r2SCAN predicts that InP (F-43m) (in uniaxial strain normal to (111), lateral lattice held) has a separation of the indium–phosphorus neighbours most extended by the load at 0% applied tensile strain of 2.558 Å, a separation of the indium–phosphorus neighbours most extended by the load at 1.2% applied tensile strain of 2.576 Å, a separation of the indium–phosphorus neighbours most extended by the load at 3% applied tensile strain of 2.605 Å, a separation of the indium–phosphorus neighbours most extended by the load at 6% applied tensile strain of 2.660 Å, a separation of the indium–phosphorus neighbours most extended by the load at 9% applied tensile strain of 2.727 Å and a separation of the indium–phosphorus neighbours most extended by the load at 12% applied tensile strain of 2.811 Å.